According to PBEsol, CuZnIn (F-43m) (remark: without LO-TO splitting) has a highest Γ-point phonon frequency of 187 cm⁻¹. According to PBEsol, AgSn2Te3 (Immm) has a volume per atom of 28.0 Å³ per atom.